At the r2SCAN level, CaSb2S3O (space group Cm) shows a crystal density of 3.720 g/cm3, a ⟨dNN⟩ of 2.325 angstrom, a lattice constant a of 12.34 angstrom, a b lattice parameter of 3.848 angstrom, a c-axis lattice parameter of 8.573 angstrom and an angle β between the conventional lattice vectors a and c of 119.7 degrees.

At the SCAN+rVV10 level, Cu2CdGeS2Te2 (space group Fmm2) shows a ΔHf of -0.30 eV/atom.

At the r2SCAN+rVV10 level, MoSn2Se6 (space group C2/m) (remark: without LO-TO splitting) shows a highest-frequency Γ mode without LO–TO splitting of 237 cm-1.

According to LDA, Tl3BiTe4 (space group I4/mmm) (remark: without LO-TO splitting) has a highest-frequency Γ mode without LO–TO splitting of 104 cm-1.